First-principles data

As measured, unstrained GaMnCo2 (L21, Fm-3m) has a saturation moment per atom of 1.01 μB (spontaneous magnetisation at 4.2 or 5 K). We ran GGA-PBEsol on Heusler GaMnCo2 (+2% isotropic strain within the (111) plane) and found that its net magnetic moment is 1.02 μB/atom.